Calculated properties

## Ba2PbB2S6 (C2/m)
HSE06 hybrid DFT results
theoretical E_gap: 2.0 eV

## Sr2CaSb2 (P-3m1)
r2SCAN+rVV10 results
theoretical E_gap: 0.6 eV

## Ca2Eu2BiAsO (I4mm)
HSE06 hybrid DFT results
theoretical E_gap: 0.6 eV

## Au(AsF6)2 (P-1)
HSE06 hybrid DFT results
theoretical E_gap: 3.2 eV

## ScVO2(SeO3)2 (P2_1/c)
HSE06 hybrid DFT results
theoretical E_gap: 4.1 eV

## CaB5O8(OH)·H2O (P2_1/c)
r2SCAN+rVV10 results
theoretical E_gap: 6.0 eV

## InO (I4/mmm)
HSE06 hybrid DFT results
theoretical E_gap: 1.6 eV

## RbNa2InF6 (R3)
HSE06 hybrid DFT results
theoretical E_gap: 7.3 eV

## Na2CuRhO4 (P2/m)
HSE06 hybrid DFT results
theoretical E_gap: 0.5 eV

## Ba4Au2Bi5 (P2/m)
r2SCAN+rVV10 results
theoretical E_gap: 0.0 eV

## Sr4SbSe2Cl (I4/mmm)
HSE06 hybrid DFT results
theoretical E_gap: 1.7 eV

## Li2BaTiS4 (I-42m)
HSE06 hybrid DFT results
theoretical E_gap: 3.2 eV

## Y8SiTe4Se3 (R-3m)
HSE06 hybrid DFT results
theoretical E_gap: 0.0 eV

## AcMnTeO6 (Cc)
HSE06 hybrid DFT results
theoretical E_gap: 2.9 eV

## Na4ZnBr6 (Cc)
r2SCAN+rVV10 results
theoretical E_gap: 4.3 eV

## TaNb4Si3 (I4/mcm)
r2SCAN meta-GGA results
theoretical E_gap: 0.0 eV

## Sr3Rh6Bi5 (Pmmn)
r2SCAN meta-GGA results
theoretical E_gap: 0.0 eV

## CaMgSn2Se4 (P2/m)
HSE06 hybrid DFT results
theoretical E_gap: 0.8 eV

## LiBa2AlS4 (P2_1/m)
HSE06 hybrid DFT results
theoretical E_gap: 3.2 eV

## Be2Sn2AsP3 (C2)
GW (G0W0 from r2SCAN) results
theoretical E_gap: 1.7 eV

## CsRb2BP2 (C2/c)
r2SCAN+rVV10 results
theoretical E_gap: 2.0 eV

## CsK2CrF6 (P2_1/c)
HSE06 hybrid DFT results
theoretical E_gap: 6.0 eV

## Mo5Si3 (P63/mcm)
r2SCAN meta-GGA results
theoretical E_gap: 0.0 eV
experiment: Mo5Si3 (I4/mcm): band gap = 0 eV (metallic, no gap)

## KNbBr6 (F-43m)
HSE06 hybrid DFT results
theoretical E_gap: 2.2 eV